r2SCAN+rVV10 run on CoAl (110) on top of VB (111) (CrB structure) finished: W_sep = 4.68 J m-2, work of adhesion W_ad (at most 2γ_metal) = 4.68 J m-2, wetting angle θ = 41 deg, interfacial separation = 1.70 angstrom